DFT results

optB88-vdW//rev-vdW-DF2 predicts that the (102) surface plane of Rh2Si (space group Pnma) (outer planes as cut: Rh/Rh/Rh/Rh at depths of 0.0/0.5/0.9/1.1 Å, axes: 5.5 × 3.9 × 7.4 Å) (remark: not checked against measurements) has a surface energy σ (at mid-range chemical potentials) of 3.0 J/m2.
DFT-r2SCAN gives the Zr self-interstitial (Zr_{i}) in Al3Zr (space group Pm-3m) (remark: this method missed its lab check on diffusion in compounds) an E_mig of 2.00 eV and a diffusion activation energy Q, E_f + Em, stoichiometric composition at 300 °C of 5.47 eV.
DFT-PBEsol predicts that Hf3AlN (space group Cmcm) (r2SCAN structure, axes a < c < b) has a ballistic conductance per unit area across the (111) plane of 0.666 ×10¹⁵ S/m².
DFT-r2SCAN predicts that a complex of a H interstitial and Y on the Al site (H_{i}–Y_{Al}) in sapphire (Al2O3) (charge +1, C1 symmetry, local vibrational mode: the highest of 3, mainly a stretch of O-H) (remark: rough, as the stretch pulls hard on its neighbours) has a harmonic frequency of 3256 cm⁻¹, a harmonic frequency with the defect's H replaced by D of 2370 cm⁻¹ and a harmonic vibrational frequency with ¹⁸O substituted for ¹⁶O at an O site 0.99 Å from the defect H atom of 3246 cm⁻¹.
HSE06-D3(BJ)//r2SCAN+rVV10 with a ωB97M-V cluster correction predicts that the etch step (*Ge)SiF3 + HF(g) → *GeH + SiF4(g) (HF breaking the last Si-Ge back bond; once the site has reacted with 2 F2) on Si0.5Ge0.5(100)-(2×1) slab with every dimer atom bonded to a single F (at a site where one Si atom starts bonded to F at 1.56, F at 1.59, F at 1.59, Ge at 2.36 Å, 1.22 nm² cell) (remark: not checked against measurements; one random arrangement of the alloy; other bonds change too) has a reaction energy from the separated reactants to the separated products of -1.15 eV, a reaction energy to the adsorbed products, referenced to the separated reactants, excluding desorption of -1.59 eV and a ΔE_des of the gaseous product of 0.44 eV.
r2SCAN + defect scattering theory gives a Si antisite on the Ru site (SiRu) in Ru2Si (space group Pnma) (the 4c Ru site whose nearest neighbor is Si at 2.45 Å) (remark: not checked against measurements) an orientationally averaged specific residual resistivity (dilute limit) of 52.2 μΩ cm per at.%, an a-axis residual resistivity per atomic percent in the dilute limit of 68.8 μΩ cm per at.%, a dρ_0,b/dc (c → 0) of 31.8 μΩ cm per at.% and an out-of-plane (c-axis) residual resistivity per at.%, dilute limit of 55.9 μΩ cm per at.%.
DFT-r2SCAN predicts that a Si dangling bond (backed by three N) with added H near the interface of SiO2 on Si3N4 (model 2) (5.4 Å into the amorphous Si3N4 from interface 1) (remark: one site in one model; the defect moves or rebonds away from this site; a lower structure may be missing; not checked against measurements) has a H binding energy with EF at midgap of a-Si3N4 (free-atom reference, positive = bound) of 2.57 eV and an E_bind of H (isolated-atom reference, positive = stable against loss of the atom), EF at the amorphous Si3N4 CBM of 0.79 eV.
DFT-HSE06 gives oxygen vacancy with incorporated hydrogen near the interface between amorphous SiO2 and the amorphous InGaZnO4 beneath it (0.8 Å into the amorphous InGaZnO4 from interface 1) (remark: one site in one model; a lower structure may be missing; the passivant doesn't stay bonded at the defect; includes a wider rearrangement of the stack; not checked against measurements) a H binding energy relative to interstitial H 4.1 Å into a-SiO2, positive if bound, EF at the VBM of a-InGaZnO4 of 1.12 eV and an Eb (positive if bound) vs. interstitial H 4.1 Å into amorphous SiO2, EF at the conduction band minimum of amorphous InGaZnO4 of 1.12 eV.